Calculated properties

gaseous Hf(NCO) (name: (isocyanato)hafnium) was studied in ωB97M-V//ωB97X-D3(BJ), where its spin multiplicity of the ground state equals 2.
Within ωB97M-V//ωB97X-D3(BJ), gaseous GeMe(OMe) (name: methoxo(methyl)germanium) is found to have a spin multiplicity of the ground state of 1.
Within ωB97M-V//PBE0-D3(BJ), gaseous [MoMe5]2 (remark: spin-contaminated; a ground state's spin is unsure) is found to have a ground-state spin multiplicity of 1.
Within ωB97M-V//ωB97X-D3(BJ), gaseous VBr2⁻ (anion of: vanadium dibromide) is found to have a spin multiplicity of the ground state of 5.
Within ωB97M-V//ωB97X-D3(BJ), gaseous Si(OEt)⁻ (anion of: ethoxosilicon) is found to have a spin multiplicity of the ground state of 3.
Within ωB97M-V//PBE0-D3(BJ), gaseous Ga(iPr-amd) (iPr-amd: N,N'-diisopropylacetamidinato) is found to have a ground-state spin multiplicity of 1.
Within ωB97M-V//PBE0-D3(BJ), gaseous CH3 is found to have a ground-state spin multiplicity of 2.
Within ωB97M-V//ωB97X-D3(BJ), gaseous CuCp2⁺ (rearranged, cation of: bis(cyclopentadienyl)copper) is found to have a spin multiplicity of the ground state of 1.
gaseous W(CO)5⁻ (anion of: pentacarbonyltungsten) was studied in ωB97M-V//ωB97X-D3(BJ), where its spin multiplicity of the ground state equals 2.
Within ωB97M-V//ωB97X-D3(BJ), gaseous InH(NEtMe)⁻ (anion of: (ethylmethylamido)hydridoindium) is found to have a spin multiplicity of the ground state of 1.
Within ωB97M-V//PBE0-D3(BJ), gaseous CdH is found to have a ground-state spin multiplicity of 2.
Within ωB97M-V//ωB97X-D3(BJ), gaseous Mo(CO)(PF3) (name: carbonyl(trifluorophosphine)molybdenum) (remark: a ground state's spin is unsure) is found to have a spin multiplicity of the ground state of 3.
Within ωB97M-V//ωB97X-D3(BJ), gaseous TiCp(NH2)⁻ (anion of: amido(cyclopentadienyl)titanium) (remark: a ground state's spin is unsure; spin-contaminated; more diffuse functions might bind the anion more; the ion is at best metastable) is found to have a spin multiplicity of the ground state of 2.
Within ωB97M-V//ωB97X-D3(BJ), gaseous Bi(SH)⁺ (cation of: (sulfanyl)bismuth) is found to have a spin multiplicity of the ground state of 2.
Within ωB97M-V//ωB97X-D3(BJ), gaseous Pt(CH3C(O)CHC(CH2)O)(acac) (acac: acetylacetonate) is found to have a ground-state spin multiplicity of 2.
Within ωB97M-V//ωB97X-D3(BJ), gaseous FeCp(CO)2⁻ (anion of: dicarbonyl(cyclopentadienyl)iron) is found to have a spin multiplicity of the ground state of 1.